DFT results

## epsilon-FeSi, Ru at the Si position (Ru$_\text{Si}$), 1-in-16 replacement
SOGGA results
remark: doubtful: the moment doesn't fit the electron count, so bands are partly filled on this k-mesh
net spin magnetisation per cell: 13.86 μ_B
highest spin moment of any atom: 1.705 μ_B

## Al$_{7}$As$_{6}$Sb (R3m, no. 160), neutral missing As atom (V$_\text{As}$) (site 1 of 6), 42-atom host supercell
DFT-r2SCAN results
remark: doubtful: the moment doesn't fit the electron count, so bands are partly filled on this k-mesh
net spin magnetisation per cell: 0.875 μ_B
highest spin moment of any atom: 0.067 μ_B

## NaCrSe2 (P-3m1), Ni substituting for Cr, 1 in 9
DFT-PBEsol results
net spin magnetisation per cell: 25 μ_B
highest spin moment of any atom: 2.927 μ_B

## Mg$_{3}$CdZn$_{2}$S$_{6}$ (R3m, no. 160), P at the S position (P$_\text{S}$) (site 5 of 6), 1-in-18 replacement
DFT-PBEsol results
remark: doubtful: it relaxed to a cell whose proportions differ from the given one's by over 8%
net spin magnetisation per cell: 0.738 μ_B
highest spin moment of any atom: 0.211 μ_B

## OsRuP$_{4}$ (P2/m, no. 10), Mn at the Ru position (Mn$_\text{Ru}$), 1-in-8 replacement
DFT (LDA) results
net spin magnetisation per cell: 0.995 μ_B
highest spin moment of any atom: 0.948 μ_B

## rutile SnO2 (P42/mnm), Lu substituting for Sn, 1 in 8
SOGGA11 results
remark: doubtful
net spin magnetisation per cell: 0.337 μ_B
highest spin moment of any atom: 0.036 μ_B

## Ga$_{8}$N$_{7}$P (Cm, no. 8), neutral missing Ga atom (V$_\text{Ga}$) (site 5 of 6), 32-atom host supercell
MS1 results
remark: doubtful: the moment doesn't fit the electron count, so bands are partly filled on this k-mesh
net spin magnetisation per cell: 1.625 μ_B
highest spin moment of any atom: 0.454 μ_B

## FrScSe$_{2}$ (P6$_{3}$/mmc, no. 194), P at the Se position (P$_\text{Se}$), 1-in-16 replacement
mTASK results
net spin magnetisation per cell: 1 μ_B
highest spin moment of any atom: 0.329 μ_B

## LiBaBO$_{3}$ (P2$_{1}$/c, no. 14), Mn at the Li position (Mn$_\text{Li}$), 1-in-4 replacement
TASK results
net spin magnetisation per cell: 4 μ_B
highest spin moment of any atom: 4.244 μ_B

## Tl$_{5}$Br$_{3}$I$_{2}$ (C2/m, no. 12), neutral missing Br atom (V$_\text{Br}$) (6-fold site), 30-atom host supercell
DFT-r2SCAN results
remark: doubtful: the moment doesn't fit the electron count, so bands are partly filled on this k-mesh
net spin magnetisation per cell: 0.746 μ_B
highest spin moment of any atom: 0.030 μ_B

## diamond cubic Si (Fd-3m, no. 227), F substitutional (F$_\text{Si}$), 1-in-32 replacement
DFT-r2SCAN results
net spin magnetisation per cell: 1 μ_B
highest spin moment of any atom: 0.239 μ_B

## K2LiBO3 (P1), P substituting for O (site 3 of 3), 1 in 18
DFT-PBEsol results
net spin magnetisation per cell: 1 μ_B
highest spin moment of any atom: 0.263 μ_B

## AgCl (R3m, no. 160), Se at the Cl position (Se$_\text{Cl}$) (site 2 of 4), 1-in-16 replacement
r²SCAN+rVV10 results
remark: doubtful: the moment doesn't fit the electron count, so bands are partly filled on this k-mesh
net spin magnetisation per cell: 0.778 μ_B
highest spin moment of any atom: 0.214 μ_B

## BeTe (F-43m, no. 216), Cr at the Be position (Cr$_\text{Be}$), 1-in-27 replacement
DFT-r2SCAN results
net spin magnetisation per cell: 4 μ_B
highest spin moment of any atom: 3.762 μ_B

## Hf$_{2}$FeIr$_{2}$CuGa$_{2}$ (P-4m2, no. 115), Zr at the Hf position (Zr$_\text{Hf}$), Zr doping level: 25%
rVV10 results
remark: doubtful: the cells may differ in a second way, such as a distortion that only some of them made, so their differences needn't come from the stated change
net spin magnetisation per cell: 0.872 μ_B
highest spin moment of any atom: 0.599 μ_B

## anatase TiO$_{2}$ (I4$_{1}$/amd, no. 141), Rh at the Ti position (Rh$_\text{Ti}$), 1-in-10 replacement
r²SCAN+rVV10 results
net spin magnetisation per cell: 1 μ_B